Calculated properties

D03 Cu3Al, Ru substitutional on Al, site fraction 1/8 by DFT (PBEsol) → electronic density of states near the Fermi level (within about 0.4 eV) 0.349 states/eV per atom
rock salt InP, Te substitutional on P, site fraction 1/27 by GAM (remark: doubtful) → electronic density of states near the Fermi level (within about 0.4 eV) 0.436 states/eV per atom
monoclinic Y2NiGe6 (No. 6), La substitutional on Y (10-fold site), site fraction 1/8 by HISS → electronic density of states near the Fermi level (within about 0.4 eV) 0.200 states/eV per atom
hexagonal La2CuZnSi2 (No. 187), neutral Si monovacancy (next to 3 Zn), supercell size: 24 atoms by AM05 → electronic density of states near the Fermi level (within about 0.4 eV) 0.769 states/eV per atom
monoclinic MgGa5 (No. 12), neutral Mg-on-Ga antisite (site 1 of 3), supercell size: 36 atoms by HSE06 hybrid DFT → electronic density of states near the Fermi level (within about 0.4 eV) 0.325 states/eV per atom
CrTi2MoN4 (P3m1), W substituting for Cr, 1 in 4 by DFT (PBEsol) → electronic density of states near the Fermi level (within about 0.4 eV) 0.557 states/eV per atom
tetragonal NbIr (No. 123), Y substitutional on Ir, site fraction 1/16 by HSE06 hybrid DFT → electronic density of states near the Fermi level (within about 0.4 eV) 0.583 states/eV per atom
Ti2Ru3IrAl2 (P4/mmm) by optB86b-vdW → electronic density of states near the Fermi level (within about 0.4 eV) 0.349 states/eV per atom
La3In4Ge (I4/mcm), neutral In vacancy, 32-atom cell by r2SCAN meta-GGA → electronic density of states near the Fermi level (within about 0.4 eV) 0.626 states/eV per atom
rhombohedral ordered PtTe0.875Se0.125 (No. 160) by r2SCAN+D3(BJ) → electronic density of states near the Fermi level (within about 0.4 eV) 0.439 states/eV per atom, formation energy referenced to the R-3m phases of PtTe and PtSe 1.389 meV per atom
orthorhombic Sr2CuO3 (No. 71), Ta substitutional on Cu, site fraction 1/5 by r2SCAN+SOC → electronic density of states near the Fermi level (within about 0.4 eV) 0.159 states/eV per atom
filled skutterudite EuFe4Sb12 by DFT (PBEsol) (remark: not the ground state) → electronic density of states near the Fermi level (within about 0.4 eV) 1.096 states/eV per atom, electron spin polarization in an energy window around EF 9.35 %, max. atomic spin moment ms 6.762 μ_B
trigonal InGeGaTe3 (No. 156), Si substitutional on Ga, site fraction 1/4 by DFT (PBEsol) (remark: doubtful) → electronic density of states near the Fermi level (within about 0.4 eV) 0.360 states/eV per atom
Fe4Co7Pt3 (P4mm), Ag substituting for Fe (site 1 of 4), 25% Ag by AM05 → electronic density of states near the Fermi level (within about 0.4 eV) 1.066 states/eV per atom, electron spin polarization in an energy window around EF -63.70 %, total spin moment ms of the cell 21.97 μ_B, max. atomic spin moment ms 2.704 μ_B
hexagonal La2Cu3Al (No. 194) by r2SCAN meta-GGA → electronic density of states near the Fermi level (within about 0.4 eV) 0.472 states/eV per atom
trigonal Mo2Zn9Al3 (No. 164), neutral Zn-on-Mo antisite, supercell size: 42 atoms by HSE06 hybrid DFT (remark: doubtful: the average over energy may be far from the value at the Fermi level itself, and can even change the other way) → electronic density of states near the Fermi level (within about 0.4 eV) 0.194 states/eV per atom